Relaxed structures from a DFT study of these cases:
- a parallel bilayer of WGe2N4 in AbBcBbA BcCaCcB stacking; sites lettered from the bottom, anions in capitals
- a parallel bilayer of WGe2N4 midway between AbBcBbA BcCaCcB and AbBcBbA CaAbAaC stacking; sites lettered from the bottom, anions in capitals
- a parallel bilayer of WGe2N4 in AbBcBbA AbBcBbA stacking; sites lettered from the bottom, anions in capitals
- a parallel bilayer of WGe2N4 sliding from AbBcBbA BcCaCcB to AbBcBbA CaAbAaC stacking; sites lettered from the bottom, anions in capitals
- a parallel bilayer of WGe2N4 with its upper layer shifted 1/6 of the cell's long diagonal from AbBcBbA AbBcBbA stacking; sites lettered from the bottom, anions in capitals
- a parallel bilayer of WGe2N4 with its upper layer shifted 5/12 of the cell's long diagonal from AbBcBbA AbBcBbA stacking; sites lettered from the bottom, anions in capitals

They can include metastable forms, forms that only their symmetry keeps from distorting, and reference structures, such as a clean host or a free molecule. Many lattices were held, and may come from another functional.

A free-standing sheet (2 Ge, 4 N and 1 W atoms), relaxed in r2SCAN+rVV10 with the lattice free:
7
Lattice="2.5955 -1.4985 0 2.5955 1.4985 0 0 0 22" pbc="T T F"
N 0 0 7.332
Ge 1.73 0 7.926
N 1.73 0 9.78
W 3.461 0 11
N 1.73 0 12.22
Ge 1.73 0 14.074
N 0 0 14.668

A free-standing sheet (4 Ge, 8 N and 2 W atoms), relaxed in r2SCAN+rVV10:
14
Lattice="2.5955 -1.4985 0 2.5955 1.4985 0 0 0 32" pbc="T T F"
N 0 0 6.936
Ge 1.73 0 7.53
N 1.73 0 9.385
W 3.461 0 10.605
N 1.73 0 11.826
Ge 1.73 0 13.68
N 0 0 14.273
N 0 0 17.727
Ge 1.73 0 18.32
N 1.73 0 20.174
W 3.461 0 21.395
N 1.73 0 22.615
Ge 1.73 0 24.47
N 0 0 25.064

A free-standing sheet (4 Ge, 8 N and 2 W atoms), relaxed in r2SCAN+rVV10 with the layers' lateral shift held:
14
Lattice="2.5955 -1.4985 0 2.5955 1.4985 0 0 0 32" pbc="T T F"
N 0.02 0 7.093
Ge 1.751 0 7.687
N 1.737 0 9.541
W 3.465 0 10.762
N 1.731 0 11.982
Ge 1.704 0 13.837
N 5.164 0 14.428
N 0.891 0 17.571
Ge 2.62 0 18.164
N 2.595 0 20.018
W 4.322 0 21.238
N 2.589 0 22.459
Ge 2.576 0 24.313
N 0.845 0 24.907

A free-standing sheet (4 Ge, 8 N and 2 W atoms), relaxed in r2SCAN+rVV10:
14
Lattice="2.5955 -1.4985 0 2.5955 1.4985 0 0 0 32" pbc="T T F"
N 0 0 7.243
Ge 1.73 0 7.837
N 1.73 0 9.692
W 3.461 0 10.912
N 1.73 0 12.133
Ge 1.73 0 13.987
N 0 0 14.577
N 1.73 0 17.422
Ge 3.461 0 18.013
N 3.461 0 19.867
W 0 0 21.088
N 3.461 0 22.309
Ge 3.461 0 24.163
N 1.73 0 24.758

A free-standing sheet (4 Ge, 8 N and 2 W atoms), relaxed in r2SCAN+rVV10 with the layers' lateral shift held:
14
Lattice="2.5955 -1.4985 0 2.5955 1.4985 0 0 0 32" pbc="T T F"
N 5.18 0 7.212
Ge 1.719 0 7.806
N 1.727 0 9.661
W 3.459 0 10.882
N 1.73 0 12.102
Ge 1.745 0 13.956
N 0.014 0 14.547
N 2.151 0 17.452
Ge 3.882 0 18.044
N 3.893 0 19.898
W 0.434 0 21.119
N 3.896 0 22.339
Ge 3.903 0 24.194
N 2.173 0 24.788

A free-standing sheet (4 Ge, 8 N and 2 W atoms), relaxed in r2SCAN+rVV10 with the layers' lateral shift held:
14
Lattice="2.5955 -1.4985 0 2.5955 1.4985 0 0 0 32" pbc="T T F"
N 5.19 0 7.196
Ge 1.729 0 7.79
N 1.73 0 9.644
W 3.46 0 10.865
N 1.73 0 12.085
Ge 1.733 0 13.939
N 0.002 0 14.53
N 2.597 0 17.47
Ge 4.329 0 18.061
N 4.325 0 19.915
W 0.864 0 21.135
N 4.325 0 22.356
Ge 4.325 0 24.21
N 2.594 0 24.804

A free-standing sheet (2 Ge, 4 N and 1 W atoms), relaxed in r2SCAN+rVV10:
7
Lattice="2.5955 -1.4985 0 2.5955 1.4985 0 0 0 32" pbc="T T F"
N 0 0 12.331
Ge 1.73 0 12.925
N 1.73 0 14.779
W 3.461 0 16
N 1.73 0 17.221
Ge 1.73 0 19.075
N 0 0 19.669

A free-standing sheet (2 Ge, 4 N and 1 W atoms), relaxed in r2SCAN+rVV10:
7
Lattice="2.5774 -1.4985 0 2.5774 1.4985 0 0 0 22" pbc="T T F"
N 5.149 0 7.323
Ge 1.717 0 7.923
N 1.722 0 9.777
W 3.442 0 11
N 1.722 0 12.223
Ge 1.717 0 14.077
N 5.149 0 14.677

A free-standing sheet (2 Ge, 4 N and 1 W atoms), relaxed in r2SCAN+rVV10:
7
Lattice="2.6137 -1.4985 0 2.6137 1.4985 0 0 0 22" pbc="T T F"
N 0.005 0 7.34
Ge 1.744 0 7.928
N 1.739 0 9.783
W 3.48 0 11
N 1.739 0 12.217
Ge 1.744 0 14.072
N 0.005 0 14.66

A free-standing sheet (2 Ge, 4 N and 1 W atoms), relaxed in rev-vdW-DF2 with the lattice free:
7
Lattice="2.6087 -1.5061 0 2.6087 1.5061 0 0 0 22" pbc="T T F"
N 0 0 7.305
Ge 1.739 0 7.911
N 1.739 0 9.78
W 3.478 0 11
N 1.739 0 12.22
Ge 1.739 0 14.089
N 0 0 14.695

A free-standing sheet (4 Ge, 8 N and 2 W atoms), relaxed in rev-vdW-DF2:
14
Lattice="2.6087 -1.5061 0 2.6087 1.5061 0 0 0 32" pbc="T T F"
N 0 0 6.879
Ge 1.739 0 7.486
N 1.739 0 9.355
W 3.478 0 10.574
N 1.739 0 11.794
Ge 1.739 0 13.663
N 0 0 14.27
N 0 0 17.73
Ge 1.739 0 18.337
N 1.739 0 20.206
W 3.478 0 21.426
N 1.739 0 22.645
Ge 1.739 0 24.514
N 0 0 25.121

A free-standing sheet (4 Ge, 8 N and 2 W atoms), relaxed in rev-vdW-DF2 with the layers' lateral shift held:
14
Lattice="2.6087 -1.5061 0 2.6087 1.5061 0 0 0 32" pbc="T T F"
N 0.012 0 7.009
Ge 1.752 0 7.615
N 1.744 0 9.484
W 3.482 0 10.704
N 1.74 0 11.924
Ge 1.722 0 13.792
N 5.199 0 14.399
N 0.887 0 17.601
Ge 2.624 0 18.208
N 2.608 0 20.076
W 4.345 0 21.296
N 2.604 0 22.516
Ge 2.597 0 24.385
N 0.857 0 24.991

A free-standing sheet (4 Ge, 8 N and 2 W atoms), relaxed in rev-vdW-DF2:
14
Lattice="2.6087 -1.5061 0 2.6087 1.5061 0 0 0 32" pbc="T T F"
N 0 0 7.167
Ge 1.739 0 7.774
N 1.739 0 9.643
W 3.478 0 10.862
N 1.739 0 12.082
Ge 1.739 0 13.951
N 0 0 14.555
N 1.739 0 17.443
Ge 3.478 0 18.05
N 3.478 0 19.918
W 0 0 21.138
N 3.478 0 22.357
Ge 3.478 0 24.226
N 1.739 0 24.833

A free-standing sheet (4 Ge, 8 N and 2 W atoms), relaxed in rev-vdW-DF2 with the layers' lateral shift held:
14
Lattice="2.6087 -1.5061 0 2.6087 1.5061 0 0 0 32" pbc="T T F"
N 5.212 0 7.141
Ge 1.733 0 7.747
N 1.737 0 9.616
W 3.476 0 10.836
N 1.738 0 12.055
Ge 1.748 0 13.924
N 0.008 0 14.529
N 2.167 0 17.47
Ge 3.907 0 18.076
N 3.913 0 19.945
W 0.436 0 21.164
N 3.915 0 22.384
Ge 3.918 0 24.253
N 2.179 0 24.859

A free-standing sheet (4 Ge, 8 N and 2 W atoms), relaxed in rev-vdW-DF2 with the layers' lateral shift held:
14
Lattice="2.6087 -1.5061 0 2.6087 1.5061 0 0 0 32" pbc="T T F"
N 0 0 7.115
Ge 1.739 0 7.722
N 1.739 0 9.591
W 3.478 0 10.81
N 1.739 0 12.03
Ge 1.741 0 13.898
N 0.001 0 14.504
N 2.61 0 17.496
Ge 4.35 0 18.102
N 4.347 0 19.97
W 0.869 0 21.19
N 4.347 0 22.409
Ge 4.347 0 24.278
N 2.608 0 24.885

A free-standing sheet (2 Ge, 4 N and 1 W atoms), relaxed in rev-vdW-DF2:
7
Lattice="2.6087 -1.5061 0 2.6087 1.5061 0 0 0 32" pbc="T T F"
N 0 0 12.305
Ge 1.739 0 12.911
N 1.739 0 14.78
W 3.478 0 16
N 1.739 0 17.22
Ge 1.739 0 19.089
N 0 0 19.695

A free-standing sheet (2 Ge, 4 N and 1 W atoms), relaxed in rev-vdW-DF2:
7
Lattice="2.5904 -1.5061 0 2.5904 1.5061 0 0 0 22" pbc="T T F"
N 5.176 0 7.296
Ge 1.726 0 7.909
N 1.731 0 9.777
W 3.459 0 11
N 1.731 0 12.223
Ge 1.726 0 14.091
N 5.176 0 14.704

A free-standing sheet (2 Ge, 4 N and 1 W atoms), relaxed in rev-vdW-DF2:
7
Lattice="2.6269 -1.5061 0 2.6269 1.5061 0 0 0 22" pbc="T T F"
N 0.005 0 7.313
Ge 1.752 0 7.913
N 1.748 0 9.783
W 3.497 0 11
N 1.748 0 12.217
Ge 1.752 0 14.087
N 0.005 0 14.687

A free-standing sheet (2 Ge, 4 N and 1 W atoms), relaxed in optB86b-vdW with the lattice free:
7
Lattice="2.6063 -1.5047 0 2.6063 1.5047 0 0 0 22" pbc="T T F"
N 0 0 7.303
Ge 1.738 0 7.912
N 1.738 0 9.78
W 3.475 0 11
N 1.738 0 12.22
Ge 1.738 0 14.088
N 0 0 14.697

A free-standing sheet (4 Ge, 8 N and 2 W atoms), relaxed in optB86b-vdW:
14
Lattice="2.6063 -1.5047 0 2.6063 1.5047 0 0 0 32" pbc="T T F"
N 0 0 6.889
Ge 1.738 0 7.498
N 1.738 0 9.365
W 3.475 0 10.586
N 1.738 0 11.806
Ge 1.738 0 13.674
N 0 0 14.283
N 0 0 17.717
Ge 1.738 0 18.326
N 1.738 0 20.194
W 3.475 0 21.414
N 1.738 0 22.635
Ge 1.738 0 24.502
N 0 0 25.111

A free-standing sheet (4 Ge, 8 N and 2 W atoms), relaxed in optB86b-vdW with the layers' lateral shift held:
14
Lattice="2.6063 -1.5047 0 2.6063 1.5047 0 0 0 32" pbc="T T F"
N 0.014 0 7.021
Ge 1.751 0 7.63
N 1.743 0 9.498
W 3.479 0 10.718
N 1.739 0 11.939
Ge 1.719 0 13.806
N 5.193 0 14.415
N 0.888 0 17.585
Ge 2.624 0 18.194
N 2.605 0 20.061
W 4.34 0 21.282
N 2.601 0 22.502
Ge 2.593 0 24.37
N 0.855 0 24.979

A free-standing sheet (4 Ge, 8 N and 2 W atoms), relaxed in optB86b-vdW:
14
Lattice="2.6063 -1.5047 0 2.6063 1.5047 0 0 0 32" pbc="T T F"
N 0 0 7.175
Ge 1.738 0 7.784
N 1.738 0 9.652
W 3.475 0 10.872
N 1.738 0 12.093
Ge 1.738 0 13.96
N 0 0 14.567
N 1.737 0 17.432
Ge 3.475 0 18.041
N 3.475 0 19.908
W 0 0 21.128
N 3.475 0 22.349
Ge 3.475 0 24.216
N 1.737 0 24.825

A free-standing sheet (4 Ge, 8 N and 2 W atoms), relaxed in optB86b-vdW with the layers' lateral shift held:
14
Lattice="2.6063 -1.5047 0 2.6063 1.5047 0 0 0 32" pbc="T T F"
N 5.206 0 7.149
Ge 1.732 0 7.758
N 1.735 0 9.625
W 3.473 0 10.845
N 1.737 0 12.066
Ge 1.746 0 13.933
N 0.009 0 14.54
N 2.164 0 17.459
Ge 3.903 0 18.067
N 3.909 0 19.934
W 0.436 0 21.155
N 3.911 0 22.375
Ge 3.915 0 24.243
N 2.177 0 24.851

A free-standing sheet (4 Ge, 8 N and 2 W atoms), relaxed in optB86b-vdW with the layers' lateral shift held:
14
Lattice="2.6063 -1.5047 0 2.6063 1.5047 0 0 0 32" pbc="T T F"
N 5.212 0 7.123
Ge 1.737 0 7.732
N 1.737 0 9.599
W 3.474 0 10.82
N 1.737 0 12.04
Ge 1.739 0 13.907
N 0.001 0 14.516
N 2.607 0 17.484
Ge 4.346 0 18.093
N 4.343 0 19.96
W 0.868 0 21.18
N 4.343 0 22.401
Ge 4.343 0 24.268
N 2.606 0 24.877

A free-standing sheet (2 Ge, 4 N and 1 W atoms), relaxed in optB86b-vdW:
7
Lattice="2.6063 -1.5047 0 2.6063 1.5047 0 0 0 32" pbc="T T F"
N 0 0 12.303
Ge 1.738 0 12.912
N 1.738 0 14.78
W 3.475 0 16
N 1.738 0 17.22
Ge 1.738 0 19.088
N 0 0 19.697

A free-standing sheet (2 Ge, 4 N and 1 W atoms), relaxed in optB86b-vdW:
7
Lattice="2.588 -1.5047 0 2.588 1.5047 0 0 0 22" pbc="T T F"
N 5.171 0 7.295
Ge 1.724 0 7.91
N 1.729 0 9.777
W 3.456 0 11
N 1.729 0 12.223
Ge 1.724 0 14.09
N 5.171 0 14.705

A free-standing sheet (2 Ge, 4 N and 1 W atoms), relaxed in optB86b-vdW:
7
Lattice="2.6245 -1.5047 0 2.6245 1.5047 0 0 0 22" pbc="T T F"
N 0.005 0 7.311
Ge 1.751 0 7.914
N 1.746 0 9.783
W 3.494 0 11
N 1.746 0 12.217
Ge 1.751 0 14.086
N 0.005 0 14.689

A free-standing sheet (2 Ge, 4 N and 1 W atoms), relaxed in LDA with the lattice free:
7
Lattice="2.5829 -1.4912 0 2.5829 1.4912 0 0 0 22" pbc="T T F"
N 0 0 7.355
Ge 1.722 0 7.944
N 1.722 0 9.793
W 3.444 0 11
N 1.722 0 12.207
Ge 1.722 0 14.056
N 0 0 14.645

A free-standing sheet (4 Ge, 8 N and 2 W atoms), relaxed in LDA:
14
Lattice="2.5829 -1.4912 0 2.5829 1.4912 0 0 0 32" pbc="T T F"
N 0 0 6.923
Ge 1.722 0 7.512
N 1.722 0 9.361
W 3.444 0 10.568
N 1.722 0 11.775
Ge 1.722 0 13.624
N 0 0 14.213
N 0 0 17.787
Ge 1.722 0 18.376
N 1.722 0 20.225
W 3.444 0 21.432
N 1.722 0 22.639
Ge 1.722 0 24.488
N 0 0 25.077

A free-standing sheet (4 Ge, 8 N and 2 W atoms), relaxed in LDA with the layers' lateral shift held:
14
Lattice="2.5829 -1.4912 0 2.5829 1.4912 0 0 0 32" pbc="T T F"
N 0.009 0 7.083
Ge 1.731 0 7.673
N 1.726 0 9.522
W 3.446 0 10.729
N 1.723 0 11.935
Ge 1.709 0 13.784
N 5.152 0 14.373
N 0.874 0 17.626
Ge 2.595 0 18.216
N 2.582 0 20.065
W 4.303 0 21.271
N 2.58 0 22.478
Ge 2.574 0 24.327
N 0.852 0 24.917

A free-standing sheet (4 Ge, 8 N and 2 W atoms), relaxed in LDA:
14
Lattice="2.5829 -1.4912 0 2.5829 1.4912 0 0 0 32" pbc="T T F"
N 0 0 7.288
Ge 1.722 0 7.878
N 1.722 0 9.727
W 3.444 0 10.934
N 1.722 0 12.141
Ge 1.722 0 13.989
N 0 0 14.576
N 1.722 0 17.422
Ge 3.444 0 18.011
N 3.444 0 19.86
W 0 0 21.067
N 3.444 0 22.273
Ge 3.444 0 24.122
N 1.722 0 24.712

A free-standing sheet (4 Ge, 8 N and 2 W atoms), relaxed in LDA with the layers' lateral shift held:
14
Lattice="2.5829 -1.4912 0 2.5829 1.4912 0 0 0 32" pbc="T T F"
N 5.16 0 7.251
Ge 1.716 0 7.841
N 1.72 0 9.69
W 3.442 0 10.897
N 1.721 0 12.104
Ge 1.73 0 13.952
N 0.008 0 14.54
N 2.146 0 17.459
Ge 3.869 0 18.048
N 3.874 0 19.897
W 0.431 0 21.103
N 3.876 0 22.31
Ge 3.879 0 24.159
N 2.157 0 24.749

A free-standing sheet (4 Ge, 8 N and 2 W atoms), relaxed in LDA with the layers' lateral shift held:
14
Lattice="2.5829 -1.4912 0 2.5829 1.4912 0 0 0 32" pbc="T T F"
N 5.165 0 7.225
Ge 1.721 0 7.815
N 1.721 0 9.664
W 3.443 0 10.87
N 1.721 0 12.077
Ge 1.724 0 13.926
N 0.001 0 14.514
N 2.584 0 17.486
Ge 4.307 0 18.074
N 4.304 0 19.923
W 0.86 0 21.13
N 4.304 0 22.336
Ge 4.304 0 24.185
N 2.582 0 24.775

A free-standing sheet (2 Ge, 4 N and 1 W atoms), relaxed in LDA:
7
Lattice="2.5829 -1.4912 0 2.5829 1.4912 0 0 0 32" pbc="T T F"
N 0 0 12.355
Ge 1.722 0 12.944
N 1.722 0 14.793
W 3.444 0 16
N 1.722 0 17.207
Ge 1.722 0 19.056
N 0 0 19.645

A free-standing sheet (2 Ge, 4 N and 1 W atoms), relaxed in LDA:
7
Lattice="2.5648 -1.4912 0 2.5648 1.4912 0 0 0 22" pbc="T T F"
N 5.124 0 7.346
Ge 1.709 0 7.942
N 1.714 0 9.79
W 3.425 0 11
N 1.714 0 12.21
Ge 1.709 0 14.058
N 5.124 0 14.654

A free-standing sheet (2 Ge, 4 N and 1 W atoms), relaxed in LDA:
7
Lattice="2.601 -1.4912 0 2.601 1.4912 0 0 0 22" pbc="T T F"
N 0.005 0 7.363
Ge 1.735 0 7.947
N 1.73 0 9.796
W 3.463 0 11
N 1.73 0 12.204
Ge 1.735 0 14.053
N 0.005 0 14.637

A free-standing sheet (4 Ge, 8 N and 2 W atoms), relaxed in r2SCAN+rVV10 with the layers' lateral shift held:
14
Lattice="2.5955 -1.4985 0 2.5955 1.4985 0 0 0 32" pbc="T T F"
N 2.595 1.481 7.152
Ge 1.73 -0.018 7.746
N 1.73 -0.006 9.601
W 3.46 -0.004 10.822
N 1.73 0 12.042
Ge 1.732 0.022 13.896
N 2.597 -1.475 14.488
N 2.597 0.351 17.512
Ge 4.328 0.353 18.104
N 4.325 0.375 19.958
W 0.864 0.378 21.178
N 4.325 0.381 22.399
Ge 4.326 0.392 24.254
N 2.595 0.392 24.848
